First-principles data

formula	space group	system	method	remark	result
Ti4Cd2C3	P-3m1	-	r²SCAN	-	rigidity modulus 77 GPa; Young's modulus 194 GPa
Nd3BeAlS7 (10-10) surface	P6_3	-	r²SCAN	4f levels left out	VBM depth below vacuum 6.17 eV
ScNiAl2	Cmcm	-	r2SCAN+rVV10	-	enthalpy of formation -0.68 eV/atom
Sc3TiC2	Pmma	-	r²SCAN	-	enthalpy of formation -0.59 eV/atom
Eu4MgC3P2	I-4m2	-	r²SCAN	the magnetic order is undecided	total magnetic moment per atom 2.80 Bohr magnetons per atom
cobalt monotelluride	P4/nmm	-	LDA	-	rigidity modulus 28 GPa; Young's modulus 73 GPa
La12Ta3ReO28 (011) surface	Pm	-	r²SCAN	may be polar	surface formation energy 0.95 J/m2
La7O6(O2)5	C2/m	-	r²SCAN	-	calculated VBM–CBM gap 0.45 eV
NiMnAl2O6	P-1	-	r2SCAN+U	-	rigidity modulus 135 GPa; Young's modulus 339 GPa
Sb2SiO5	P2_1/c	-	HSE06	-	calculated min. direct gap 4.32 eV; bandgap calculated with spin–orbit coupling (SOC) 4.18 eV
Sn3WO6	C2/c	-	GGA-PBEsol	-	calculated min. direct gap 1.83 eV
SrZr(PO4)2	P-1	(001) surface	r²SCAN	-	VBM depth below vacuum 7.94 eV